* ZrO<sub>2</sub> in Pbca: r2SCAN gap slope with pressure 19.0 meV/GPa, calculated gap slope with log volume -3.37 eV, calculated least direct gap slope with log volume -3.37 eV, hydrostatic bulk modulus 177 GPa [experiment: bulk modulus 220 GPa (high-pressure orthorhombic-I, powder, isothermal, zero-pressure value from 10-25 GPa data, derivative assumed 5, static compression)]
* La<sub>3</sub>AgGeTe<sub>7</sub> in P6<sub>3</sub>: r2SCAN+rVV10 gap slope with pressure -61.9 meV/GPa, calculated gap slope with log volume 2.85 eV, calculated least direct gap slope with log volume 1.81 eV, hydrostatic bulk modulus 46.1 GPa
* Rb<sub>2</sub>Tl<sub>2</sub>PdO<sub>6</sub> in C2/m: r2SCAN gap slope with pressure 35.7 meV/GPa, calculated gap slope with log volume -2.48 eV, calculated least direct gap slope with log volume -2.49 eV, hydrostatic bulk modulus 69.5 GPa
* PbTe in Cmcm: r2SCAN+rVV10 gap slope with pressure -82.2 meV/GPa, calculated gap slope with log volume 2.40 eV, calculated least direct gap slope with log volume 2.77 eV, hydrostatic bulk modulus 29.1 GPa [experiment: PbTe (Fm-3m): pressure slope of the gap -70 meV/GPa, bulk modulus 41.1 GPa (single crystal, 303.2 K, from single-crystal elastic constants)]
* Na<sub>5</sub>NdW<sub>4</sub>O<sub>16</sub> in I4<sub>1</sub>/a: r2SCAN (remark: 4f levels left out) gap slope with pressure -4.0 meV/GPa, calculated gap slope with log volume 0.21 eV, calculated least direct gap slope with log volume 0.21 eV, hydrostatic bulk modulus 53.6 GPa
* C<sub>10</sub>H<sub>16</sub>ClN in P2<sub>1</sub>: r2SCAN+rVV10 gap slope with pressure -133 meV/GPa, calculated gap slope with log volume 1.33 eV, calculated least direct gap slope with log volume 1.33 eV, hydrostatic bulk modulus 10.0 GPa
* YCu3Co4O12 in Im-3: r2SCAN+U gap slope with pressure 6.8 meV/GPa, calculated gap slope with log volume -1.69 eV, calculated least direct gap slope with log volume -1.67 eV, hydrostatic bulk modulus 249 GPa
* cubic CsSrCl<sub>3</sub>: r2SCAN+rVV10 gap slope with pressure 126 meV/GPa, calculated gap slope with log volume -3.13 eV, calculated least direct gap slope with log volume -2.76 eV, hydrostatic bulk modulus 24.9 GPa